Calculated properties

bare (110)-oriented GaAs substrate, etch step *GaCl2 + HCl(g) → *GaCl2-Cl + H (on 1 As), where Cl is shared with Ga (HCl splitting its H-Cl bond; once the site has reacted with 2 HCl), cell area 1.35 nm² by r2SCAN+rVV10 (remark: not checked against measurements) => adsorption energy before reaction (negative if bound) -0.40 eV, reaction energy (from the separated reactants to the product) -0.86 eV
(110) surface of silicon with every outermost atom terminated by a single hydrogen atom, etch step (*Si)(*SiH)Si(OH)2 + H2O(g) → (*Si)Si(OH)3 + *SiH2 (H2O breaking the Si-Si chain bond; once the site has reacted with 1 H2O), cell area 1.25 nm² by HSE06-D3(BJ)//r2SCAN+rVV10 with a ωB97M-V cluster correction (remark: not checked against measurements) => adsorption energy before reaction (negative if bound) -0.44 eV, reaction energy (from the separated reactants to the product) -0.48 eV
H-passivated Ge(100)-(2×1), each dimer atom bonded to one H, reaction Ge-H* + SiH(NMe2)3 → Ge-SiH(NMe2)2* + HNMe2 (ligand exchange on a hydrogen-ended surface), 1.28 nm² supercell by RPBE//r2SCAN+rVV10 (remark: not checked against measurements) => adsorption energy before reaction (negative if bound) 0.44 eV, reaction energy (from the separated reactants to the separated products) 0.52 eV, reaction energy (from the separated reactants to the adsorbed products, before desorption) 1.21 eV
Si0.5Ge0.5(100)-(2×1), with one Cl on each dimer atom, etch step Cl(g) → Cl (on the site's own Si), with the surface's Ge-Si parted (the first reaction of Cl• near the Si-Si back bond of (*Ge)(*Si)SiCl2; once the site has reacted with 1 Cl2), 1.22 nm² cell by HSE06-D3(BJ)//r2SCAN+rVV10 with a CCSD(T) cluster correction (remark: not checked against measurements; includes the strain of a crowded layer; one random arrangement of the alloy; without the halogen atom's spin-orbit coupling) => adsorption energy before reaction (negative if bound) -0.20 eV, reaction energy (from the separated reactants to the product) -2.21 eV
β-Si3N4(0001) with 6.0 NH2 and 6.0 NH per nm², etch step (*N)2(*NH)Si(CH3) + HF(g) → (*N)2(*NH)SiF + CH4(g) (HF replacing CH3), 1.50 nm² cell by RPBE//r2SCAN+rVV10 (remark: not checked against measurements) => adsorption energy before reaction (negative if bound) -0.50 eV, reaction energy (from the separated reactants to the separated products) -1.92 eV, reaction energy (from the separated reactants to the adsorbed products, before desorption) -1.85 eV, desorption energy of the gaseous product -0.08 eV
α-quartz SiO2(0001) with 9.7 geminal silanols per nm², etch step (*O)2SiF2 + HF(g) → (*O)SiF3 + *OH (HF breaking the Si-O back bond, with a neighbouring group of the surface as the proton's relay), 1.44 nm² cell by rev-vdW-DF2//r2SCAN+rVV10 (remark: not checked against measurements) => adsorption energy before reaction (negative if bound) -0.62 eV
β-Ga$_2$O$_3$ (010), clean surface, ligand transfer O* + COF2 → O-COF* + F*, which hands F to a top Ga atom (originally bonded to 3 O), 1.37 nm² supercell by HSE06-D3(BJ)//r2SCAN+rVV10 (remark: not checked against measurements; the surface is metastable, as it has a lower form) => adsorption energy before reaction (negative if bound) -0.71 eV, reaction energy (from the separated reactants to the product) -3.57 eV
clean (10-10) face of GaN, reaction NH3(g) → NH2* + H* (dissociative adsorption; NH2 goes to the B atom and H to the N atom) at two bonded surface atoms (bare B and bare N), 1.32 nm² supercell by RPBE//r2SCAN+rVV10 (remark: not checked against measurements; the adsorbed state is at another site) => adsorption energy before reaction (negative if bound) -1.12 eV
hydroxylated α-Al2O3(0001), with 15.3 bridging OH per nm², reaction Co(CO)3(NO) → Co(CO)2(NO)* + CO (neutral ligand's displacement), 1.37 nm² cell by ωB97M-V//r2SCAN+rVV10 (remark: not checked against measurements; its electronic state is in doubt) => adsorption energy before reaction (negative if bound) -0.52 eV, reaction energy (from the separated reactants to the separated products) 0.16 eV, reaction energy (from the separated reactants to the separated products, at the best site found) 0.05 eV, reaction energy (from the separated reactants to the adsorbed products, before desorption) -0.07 eV, desorption energy of the gaseous product 0.23 eV
hydroxylated anatase-phase TiO$_2$(001) at a terminal OH density of 4.7 nm⁻², etch step *Ti + *OH + HI(g) → *Ti-I + H2O(g) (HI turning OH into H2O), 1.28 nm² supercell by r2SCAN+rVV10 (remark: not checked against measurements) => adsorption energy before reaction (negative if bound) -0.38 eV, reaction energy (from the separated reactants to the separated products) 1.00 eV, reaction energy (from the separated reactants to the separated products, at the best site found) 0.05 eV, reaction energy (from the separated reactants to the adsorbed products, before desorption) -0.76 eV
hydroxylated monoclinic HfO2(-111), with 2.3 terminal OH and 2.3 bridging OH per nm², reaction O-H* + Ge2H6 → O-GeH3* + GeH4 (first ligand exchange; GeH3 = germyl), 1.31 nm² cell by rev-vdW-DF2//r2SCAN+rVV10 (remark: not checked against measurements) => adsorption energy before reaction (negative if bound) -0.60 eV, reaction energy (from the separated reactants to the separated products) -0.04 eV, reaction energy (from the separated reactants to the adsorbed products, before desorption) -0.36 eV, desorption energy of the gaseous product 0.32 eV
H-covered (0001) surface of InN, reaction NH3(g) + H* → NH2* + H2(g) (exchange with a surface group; the molecule's H atom bonds to the surface group's H atom, and the rest of the molecule stays on the surface) at a surface In atom, fractional H surface coverage 0.75, slab supercell with 1.30 nm² surface area per side by ωB97M-V//r2SCAN+rVV10 (remark: not checked against measurements) => adsorption energy before reaction (negative if bound) -1.70 eV, reaction energy (from the separated reactants to the separated products) -0.46 eV, reaction energy (from the separated reactants to the adsorbed products, before desorption) -0.55 eV, desorption energy of the gaseous product 0.09 eV
clean AlN(10-10), reaction N2H4(g) → N2H3* + H* (dissociative adsorption; N2H3 goes to the Al atom and H to the N atom) at two top atoms that face each other across a trough (bare Al and bare N), 1.23 nm² cell by RPBE//r2SCAN+rVV10 (remark: not checked against measurements) => adsorption energy before reaction (negative if bound) -1.81 eV, reaction energy (from the separated reactants to the product) -2.44 eV
MgO (100) surface, no adsorbates, ligand transfer O* + COCl2 → O-COCl* + Cl*, which hands Cl to a top Mg atom (originally bonded to 5 O), 1.41 nm² supercell by RPBE//r2SCAN+rVV10 (remark: not checked against measurements) => adsorption energy before reaction (negative if bound) 0.28 eV, reaction energy (from the separated reactants to the product) -0.52 eV
hydroxylated monoclinic ZrO$_2$(-111) surface bearing 4.5 bridging OH per nm², reaction O-H* + Ti(OiPr)4 → O-Ti(OiPr)3* + iPrOH (first ligand exchange), cell area 1.33 nm² by r2SCAN+rVV10 (remark: not checked against measurements; includes a rearrangement of the surface) => adsorption energy before reaction (negative if bound) -3.45 eV
clean Al(111), reaction Ti(NMe2)4 → Ti(NMe2)3* + NMe2* (dissociative adsorption), 1.10 nm² supercell by r2SCAN+rVV10 (remark: not checked against measurements) => adsorption energy before reaction (negative if bound) -1.31 eV, reaction energy (from the separated reactants to the product) -1.03 eV